DFT results

Within r2SCAN+rVV10, P4/mmm PdHg(110) on R-3m Sb2Te2Se(0001) (remark: this method failed a lab check: work of separation) is found to have an interfacial work of separation of 0.81 J/m^2.
yttrium (0001) in contact with Ti-terminated titanium aluminum carbide 312 (0001) was studied in r2SCAN+rVV10, where its interfacial work of separation equals 3.14 J/m^2, its interfacial work of adhesion (bounded above by 2γ of the metal) equals 2.42 J/m^2, its contact angle equals 0 degrees and its interfacial separation equals 2.92 angstrom.
F-43m AlSb(100) on F-43m GaSb(100), fit 2 was studied in r2SCAN+rVV10 with dielectric-dependent hybrid r2SCAN band edges (remark: this method missed its lab check), where its conduction band offset (film relative to the substrate) equals 0.59 eV. When the interface of GaSb with AlSb is measured, the conduction band offset is 0.5 eV (in size, superlattice, photoemission).
P63mc CdS(10-10) on Pnma SrY2O4(100) was studied in r2SCAN+rVV10 with HSE06 band edges, where its valence band offset (film relative to the substrate) equals -0.42 eV and its conduction band offset (film relative to the substrate) equals -3.53 eV.
Within r2SCAN with hybrid band edges, the interface between a-Ti0.7Hf0.3O2 and InGaAs2 (remark: a learned potential made the glass; this method failed its lab check) is found to have a conduction-band offset ΔE_c (insulator minus the semiconductor) of 1.657 eV and a valence-band offset ΔE_v (barrier for holes from the semiconductor into the insulator) of 2.739 eV.
Within r2SCAN+rVV10, indium (101) in contact with lithium fluoride (001) (remark: this method failed a lab check: a work of adhesion's change between two substrates) is found to have an interfacial work of separation of 0.29 J/m^2, an interfacial work of adhesion (bounded above by 2γ of the metal) of 0.29 J/m^2 and a contact angle of 116 degrees.
Pm-3m PrHg (110) on a R-3m antimony (0001) substrate was studied in r2SCAN+rVV10, where its interfacial work of separation equals 1.16 J/m^2, its shortest distance across the interface equals 2.86 angstrom and its contact potential difference V_CPD equals -0.87 eV.
Within r2SCAN+rVV10 with HSE06 band edges, Fddd scandium(III) telluride (001) covered by P-4m2 InGaP2 (100) [zincblende (110)] is found to have a valence band offset (film relative to the substrate) of -0.80 eV and a conduction band offset (film relative to the substrate) of 0.65 eV.